Q: What does HSE06 on r2SCAN geometries give for an In atom (neighbours O at 2.11, 2.16, 2.17, 2.17, 2.22 and 2.35 Å; nearest metal Zn at 2.95 Å; 3.39 Å from the defect) at an O vacancy holding one H (charge 0; as H on metal; the missing O was bonded to 3 In and 1 Ga; nearest metals Ga at 1.6 Å, In at 2.3 Å, In at 2.5 Å, In at 3.6 Å and Ga at 3.8 Å) in amorphous In-Ga-Zn oxide (In:Ga:Zn = 3:1:1) (remark: not checked against measurements; a learned potential made the glass; it may ionize in a larger cell; this method's Ga and In couplings were 30 to 70% too small in two measured radicals; the isotropic part lacks core polarization; this form is never the stable one in HSE06)?
A: The ¹¹⁵In Fermi contact hyperfine coupling is 99.0 MHz, the principal ¹¹⁵In hyperfine coupling constant of least magnitude is 94.0 MHz, the ¹¹⁵In A-tensor principal value (middle by absolute value) is 94.0 MHz and the ¹¹⁵In hyperfine coupling tensor principal component (largest in magnitude) is 109 MHz.

Task: estimate the DLPNO-CCSD(T)/CBS//B3LYP-D4 plus ωB97M-V/SMD solvation result for the aqueous reaction H3PO4 + Y(OH)2(OSi(OH)3)(H2O) → Y(OH)2(OP(O)(OH)2)(H2O) + Si(OH)4 (non-ionized species at 1 mol·L⁻¹ in pure water, solvent not modeled explicitly) (remark: checked against only a few measurements).
Answer: free-energy change ΔG from reactants to products at 25 °C -51.8 kJ mol⁻¹

Q: What does ωB97M-V/C-PCM//B3LYP-D4 with no outer waters give for the reaction [SiF$_4$(OH)$_2$]²⁻ + HF ⇌ [SiF$_5$(OH)]²⁻ + H$_2$O in aqueous solution (remark: not checked against measurements, and ωB97M-V/SMD's mean absolute error on binding constants is 8.1 log units)?
A: The log10 equilibrium constant (25 °C) is 12.3.

Task: estimate the optB88-vdW//rev-vdW-DF2 result for Al(N(CH3)3) adsorbed on Rh(111) (remark: the same calculation in rev-vdW-DF2 missed its lab check).
Answer: E$_f$ (vs. Al(s), CH$_4$(g), NH$_3$(g), H$_2$(g)) -0.24 eV

Q: What does ωB97X-D3(BJ) give for the gas-phase ligand exchange HfF4 + Al(C2H5)3 → Hf(C2H5)F3 + Al(C2H5)2F?
A: The Hf–F interatomic distance for the bond that reacts in the first reactant is 1.90 Å, the Mayer's bond order for the reacting hafnium-fluorine bond in the first-listed reactant is 0.98, the Hirshfeld charge q_Hf in reactant 1 is 1.07 e, the d(Al–C) of the reacting bond in the second reactant is 1.96 Å, the Mayer bond index for the Al-C bond that reacts in the second reactant is 1.03 and the Al Hirshfeld charge (reactant 2) is 0.57 e.

Task: estimate the r2SCAN+rVV10 result for the band of the antisymmetric N-H stretch of weakly hydrogen-bonded NH2 bonded to Si (4 modes per cell) at the reacting site before the step N-H* + SiMe3(NMe2) → N-SiMe2(NMe2)* + CH4 on β-Si$_3$N$_4$(0001) with 6.0 NH$_2$/nm² and 6.0 NH/nm² (in-plane cell area of 1.5 nm²) (remark: such values missed their lab check in r2SCAN+rVV10).
Answer: intensity-weighted centroid of the harmonic frequencies 3600 cm^-1 and harmonic wavenumber after deuteration (H → D) 2654 cm^-1

Q: What does LAK give for cubic Laves phase Al$_2$La (r2SCAN-optimized geometry)?
A: The ⟨v$_F$⟩ is 4.84 ×10⁵ m/s.

Task: estimate the a mean-field microkinetic model on rev-vdW-DF2 (worse than guessing on published processes) result for thermal ALD of NbSi2 on Si-terminated NbSi2(10-12) from NbH3Cp2, then Si2H6 (doses: 10 Pa for 2 s then 100 Pa for 10 s, with 5 s purges) (remark: this model missed its lab check; the model has no sink for the precursor's carbon, so any that stays limits growth; saturation is unsure, as dense layers rebuild the surface; no growth of NbSi2, with solid SiC favoured; that may be false, as this functional puts deposition too far uphill).
Answer: net growth per cycle of niobium at a deposition temperature of 100 °C 0.00 atoms/nm², net growth per cycle of silicon at a deposition temperature of 100 °C 0.00 atoms/nm², net growth per cycle of niobium at a deposition temperature of 200 °C 0.00 atoms/nm², net growth per cycle of silicon at a deposition temperature of 200 °C 0.00 atoms/nm², net growth per cycle of niobium at a deposition temperature of 300 °C 0.00 atoms/nm² and net growth per cycle of silicon at a deposition temperature of 300 °C 0.00 atoms/nm²

Task: estimate the DFT-r2SCAN result for Ga on Al's site next to a vacancy of N in wurtzite AlN [P63mc] (charge -1) (remark: the vacancy's electrons may be shared out unevenly).
Answer: 4-atom average of the Al net atomic charge (Bader) at 3.2 Å from the defect center 2.41 e, atoms-in-molecules (AIM) charge of one nitrogen atom 3.7 Å from the defect's center -2.42 e, atoms-in-molecules (AIM) charge of one aluminum atom 3.9 Å from the defect's center 2.41 e, atoms-in-molecules (AIM) charge of one aluminum atom 4.0 Å from the defect's center 2.41 e and 2-atom average of the N net atomic charge (Bader) at 4.0 Å from the defect center -2.45 e

Q: What does ωB97M-V//ωB97X-D3(BJ) give for Cl-atom loss on electron ionization of gaseous IrFCl$_3$ (products: IrFCl$_2$⁺ + Cl + 2 e⁻) (remark: not checked against measurements; a ground state's spin is unsure)?
A: The thermochemical threshold E$_{th}$(0 K) is 12.20 eV.

Task: estimate the RPBE//rev-vdW-DF2 result for the surface reaction SiClCH3(a) → SiCH3(a) + Cl(a) on the Si termination of hexagonal MoSi2(10-11) (remark: not checked against measurements).
Answer: reaction energy with each species adsorbed separately -0.36 eV

Q: What does r2SCAN-D4/SMD//B3LYP-D4 give for the aqueous cleavage of the Si-O bond of SiF2-O in the ring SiF2O(SiH2O)3 (a cluster model of SiO2) by acid hydrolysis with H3O⁺ (3 additional explicit water molecules, 1 M etchant, associative mechanism) (remark: this method missed its lab check; in ωB97M-V/SMD it lies below a neighboring minimum, so is no barrier from that side; probably too high, as the hydronium must stay beside the bond)?
A: The ΔG‡ of TS4 (Si–O bond scission) measured from the separated reactants at 25 °C is 73.0 kJ mol⁻¹.